Calculated properties

At the r2SCAN + SOC level, positive charge carriers (holes) in 3C-silicon carbide in F-43m shows a thermopower at 600 K for a doping level of 1e+18 cm⁻³ of 716 μV/K, a thermopower at 600 K for a doping level of 1e+19 cm⁻³ of 518 μV/K, a thermopower at 600 K for a doping level of 1e+20 cm⁻³ of 321 μV/K and a thermopower at 600 K for a doping level of 1e+21 cm⁻³ of 137 μV/K. At the r2SCAN + SOC level, positive charge carriers (holes) in ZnMg$_{3}$O$_{4}$ in Cm shows a thermopower at 600 K for a doping level of 1e+18 cm⁻³ of 813 μV/K, a thermopower at 600 K for a doping level of 1e+19 cm⁻³ of 615 μV/K, a thermopower at 600 K for a doping level of 1e+20 cm⁻³ of 417 μV/K and a thermopower at 600 K for a doping level of 1e+21 cm⁻³ of 223 μV/K. At the r2SCAN + SOC level, positive charge carriers (holes) in half-Heusler NiTmSb (remark: The undoped crystal's own electrons and holes change the coefficient by 10 μV/K or more up to 10¹⁹ per cm³ at 600 K and up to 10²⁰ at 900 K, and the second set's often at heavier doping and lower temperature too. Those values hang on the gap, and on giving electrons and holes the same relaxation time. In the DFT code and without spin-orbit coupling, HSE06 gives these bands a gap of 0.41 eV) shows a thermopower at 600 K for a doping level of 1e+18 cm⁻³ of 111 μV/K, a thermopower at 600 K for a doping level of 1e+19 cm⁻³ of 297 μV/K, a thermopower at 600 K for a doping level of 1e+20 cm⁻³ of 190 μV/K and a thermopower at 600 K for a doping level of 1e+21 cm⁻³ of 61 μV/K. At the r2SCAN + SOC level, positive charge carriers (holes) in G-lanthanum disilicate (remark: The holes are so heavy that they may hop rather than move in bands, which the calculation assumes) shows a thermopower at 600 K for a doping level of 1e+18 cm⁻³ of 805 μV/K, a thermopower at 600 K for a doping level of 1e+19 cm⁻³ of 607 μV/K, a thermopower at 600 K for a doping level of 1e+20 cm⁻³ of 409 μV/K and a thermopower at 600 K for a doping level of 1e+21 cm⁻³ of 211 μV/K. At the r2SCAN + SOC level, electrons in SnGe2O6 in C2/c shows a thermopower at 600 K for a doping level of 1e+18 cm⁻³ of -448 μV/K, a thermopower at 600 K for a doping level of 1e+19 cm⁻³ of -254 μV/K and a thermopower at 600 K for a doping level of 1e+20 cm⁻³ of -94 μV/K. According to r2SCAN + SOC, electron transport in CaP$_{3}$ (calcium triphosphide) in P-1 (remark: The undoped crystal's own electrons and holes change the coefficient by 10 μV/K or more up to 10¹⁹ per cm³ at 300 K, up to 10¹⁹ at 600 K and up to 10²⁰ at 900 K, and the second set's often at heavier doping and lower temperature too. Those values hang on the gap, and on giving electrons and holes the same relaxation time. r2SCAN usually makes a gap too narrow. HSE06 gives these bands a gap of 0.33 eV) has a thermopower at 600 K for a doping level of 1e+18 cm⁻³ of -4 μV/K, a thermopower at 600 K for a doping level of 1e+19 cm⁻³ of -54 μV/K and a thermopower at 600 K for a doping level of 1e+20 cm⁻³ of -74 μV/K. According to HSE06 + SOC, holes in NaInO2 in R-3m has a thermopower at 600 K for a doping level of 1e+18 cm⁻³ of 896 μV/K, a thermopower at 600 K for a doping level of 1e+19 cm⁻³ of 697 μV/K, a thermopower at 600 K for a doping level of 1e+20 cm⁻³ of 499 μV/K and a thermopower at 600 K for a doping level of 1e+21 cm⁻³ of 300 μV/K. According to HSE06 + SOC, holes in Na2Ca2(CO3)3 in Amm2 has a thermopower at 600 K for a doping level of 1e+18 cm⁻³ of 731 μV/K, a thermopower at 600 K for a doping level of 1e+19 cm⁻³ of 532 μV/K, a thermopower at 600 K for a doping level of 1e+20 cm⁻³ of 335 μV/K and a thermopower at 600 K for a doping level of 1e+21 cm⁻³ of 148 μV/K. According to HSE06 + SOC, positive charge carriers (holes) in NbRbB$_{2}$O$_{6}$ in Pmn2$_{1}$ has a thermopower at 600 K for a doping level of 1e+18 cm⁻³ of 764 μV/K, a thermopower at 600 K for a doping level of 1e+19 cm⁻³ of 566 μV/K, a thermopower at 600 K for a doping level of 1e+20 cm⁻³ of 368 μV/K and a thermopower at 600 K for a doping level of 1e+21 cm⁻³ of 168 μV/K. According to HSE06 + SOC, electron transport in CsNbP$_{2}$O$_{8}$ in C2/m has a thermopower at 600 K for a doping level of 1e+18 cm⁻³ of -702 μV/K, a thermopower at 600 K for a doping level of 1e+19 cm⁻³ of -504 μV/K, a thermopower at 600 K for a doping level of 1e+20 cm⁻³ of -309 μV/K and a thermopower at 600 K for a doping level of 1e+21 cm⁻³ of -134 μV/K. According to r2SCAN + SOC, positive charge carriers (holes) in MoWO$_{6}$ in Amm2 has a thermopower at 600 K for a doping level of 1e+18 cm⁻³ of 789 μV/K, a thermopower at 600 K for a doping level of 1e+19 cm⁻³ of 590 μV/K, a thermopower at 600 K for a doping level of 1e+20 cm⁻³ of 392 μV/K and a thermopower at 600 K for a doping level of 1e+21 cm⁻³ of 195 μV/K. According to HSE06 + SOC, electron transport in AuAgF$_{6}$ in R-3 has a thermopower at 600 K for a doping level of 1e+18 cm⁻³ of -750 μV/K, a thermopower at 600 K for a doping level of 1e+19 cm⁻³ of -552 μV/K, a thermopower at 600 K for a doping level of 1e+20 cm⁻³ of -354 μV/K and a thermopower at 600 K for a doping level of 1e+21 cm⁻³ of -164 μV/K. At the r2SCAN + SOC level, electrons in LaMg3Bi3 in R-3 (remark: The undoped crystal's own electrons and holes change the coefficient by 10 μV/K or more up to 10¹⁹ per cm³ at 600 K and up to 10¹⁹ at 900 K, and the second set's often at heavier doping and lower temperature too. Those values, of which some even have their sign reversed, hang on the gap, and on giving electrons and holes the same relaxation time. r2SCAN usually makes a gap too narrow. HSE06 gives these bands a gap of 0.48 eV) shows a thermopower at 600 K for a doping level of 1e+18 cm⁻³ of -254 μV/K, a thermopower at 600 K for a doping level of 1e+19 cm⁻³ of -484 μV/K, a thermopower at 600 K for a doping level of 1e+20 cm⁻³ of -297 μV/K and a thermopower at 600 K for a doping level of 1e+21 cm⁻³ of -103 μV/K. According to HSE06, positive charge carriers (holes) in DyRbS$_{2}$ in R-3m has a thermopower at 600 K for a doping level of 1e+18 cm⁻³ of 654 μV/K, a thermopower at 600 K for a doping level of 1e+19 cm⁻³ of 456 μV/K, a thermopower at 600 K for a doping level of 1e+20 cm⁻³ of 262 μV/K and a thermopower at 600 K for a doping level of 1e+21 cm⁻³ of 97 μV/K. At the HSE06 + SOC level, positive charge carriers (holes) in AlSiP$_{3}$ in Pnma shows a thermopower at 600 K for a doping level of 1e+18 cm⁻³ of 584 μV/K, a thermopower at 600 K for a doping level of 1e+19 cm⁻³ of 386 μV/K, a thermopower at 600 K for a doping level of 1e+20 cm⁻³ of 194 μV/K and a thermopower at 600 K for a doping level of 1e+21 cm⁻³ of 36 μV/K. According to r2SCAN + SOC, electron transport in LiYC$_{2}$N$_{4}$ in Pbcn has a thermopower at 600 K for a doping level of 1e+18 cm⁻³ of -754 μV/K, a thermopower at 600 K for a doping level of 1e+19 cm⁻³ of -556 μV/K, a thermopower at 600 K for a doping level of 1e+20 cm⁻³ of -360 μV/K and a thermopower at 600 K for a doping level of 1e+21 cm⁻³ of -177 μV/K. At the r2SCAN + SOC level, electron transport in LaCuOSe (lanthanum copper oxyselenide) in P4/nmm shows a thermopower at 600 K for a doping level of 1e+18 cm⁻³ of -555 μV/K, a thermopower at 600 K for a doping level of 1e+19 cm⁻³ of -358 μV/K, a thermopower at 600 K for a doping level of 1e+20 cm⁻³ of -170 μV/K and a thermopower at 600 K for a doping level of 1e+21 cm⁻³ of -65 μV/K. At the r2SCAN + SOC level, electron transport in 4H-germanium (remark: The undoped crystal's own electrons and holes change the coefficient by 10 μV/K or more up to 10¹⁹ per cm³ at 600 K and up to 10¹⁹ at 900 K, and the second set's often at heavier doping and lower temperature too. Those values hang on the gap, and on giving electrons and holes the same relaxation time. r2SCAN usually makes a gap too narrow. HSE06 gives these bands a gap of 0.53 eV) shows a thermopower at 600 K for a doping level of 1e+18 cm⁻³ of -228 μV/K, a thermopower at 600 K for a doping level of 1e+19 cm⁻³ of -252 μV/K, a thermopower at 600 K for a doping level of 1e+20 cm⁻³ of -170 μV/K and a thermopower at 600 K for a doping level of 1e+21 cm⁻³ of -73 μV/K. According to r2SCAN + SOC, positive charge carriers (holes) in CdMgTe$_{2}$ in P3m1 (remark: The undoped crystal's own electrons and holes change the coefficient by 10 μV/K or more up to 10¹⁸ per cm³ at 900 K, and the second set's often at heavier doping and lower temperature too. Those values hang on the gap, and on giving electrons and holes the same relaxation time. r2SCAN usually makes a gap too narrow. HSE06 gives these bands a gap of 1.52 eV) has a thermopower at 600 K for a doping level of 1e+18 cm⁻³ of 640 μV/K, a thermopower at 600 K for a doping level of 1e+19 cm⁻³ of 442 μV/K, a thermopower at 600 K for a doping level of 1e+20 cm⁻³ of 247 μV/K and a thermopower at 600 K for a doping level of 1e+21 cm⁻³ of 81 μV/K. At the HSE06 + SOC level, positive charge carriers (holes) in LiSbS$_{2}$ in C2/c shows a thermopower at 600 K for a doping level of 1e+18 cm⁻³ of 436 μV/K, a thermopower at 600 K for a doping level of 1e+19 cm⁻³ of 244 μV/K and a thermopower at 600 K for a doping level of 1e+20 cm⁻³ of 94 μV/K. At the HSE06 + SOC level, positive charge carriers (holes) in SnCdSbAs in I2$_{1}$2$_{1}$2$_{1}$ shows a thermopower at 600 K for a doping level of 1e+18 cm⁻³ of -39 μV/K, a thermopower at 600 K for a doping level of 1e+19 cm⁻³ of 157 μV/K, a thermopower at 600 K for a doping level of 1e+20 cm⁻³ of 141 μV/K and a thermopower at 600 K for a doping level of 1e+21 cm⁻³ of 57 μV/K. According to r2SCAN + SOC, positive charge carriers (holes) in NbGaBaO$_{5}$ in C2/c has a thermopower at 600 K for a doping level of 1e+18 cm⁻³ of 784 μV/K, a thermopower at 600 K for a doping level of 1e+19 cm⁻³ of 586 μV/K, a thermopower at 600 K for a doping level of 1e+20 cm⁻³ of 388 μV/K and a thermopower at 600 K for a doping level of 1e+21 cm⁻³ of 194 μV/K. At the r2SCAN + SOC level, positive charge carriers (holes) in Sn$_{2}$Sr$_{5}$P$_{6}$ in Pbam (remark: The undoped crystal's own electrons and holes change the coefficient by 10 μV/K or more up to 10¹⁸ per cm³ at 600 K and up to 10¹⁹ at 900 K, and the second set's often at heavier doping and lower temperature too. Those values, of which some even have their sign reversed, hang on the gap, and on giving electrons and holes the same relaxation time. r2SCAN usually makes a gap too narrow. HSE06 gives these bands a gap of 1.02 eV) shows a thermopower at 600 K for a doping level of 1e+18 cm⁻³ of 604 μV/K, a thermopower at 600 K for a doping level of 1e+19 cm⁻³ of 424 μV/K, a thermopower at 600 K for a doping level of 1e+20 cm⁻³ of 226 μV/K and a thermopower at 600 K for a doping level of 1e+21 cm⁻³ of 53 μV/K. According to r2SCAN + SOC, electrons in CaAgGaF6 in P-31c has a thermopower at 600 K for a doping level of 1e+18 cm⁻³ of -504 μV/K, a thermopower at 600 K for a doping level of 1e+19 cm⁻³ of -308 μV/K and a thermopower at 600 K for a doping level of 1e+20 cm⁻³ of -133 μV/K.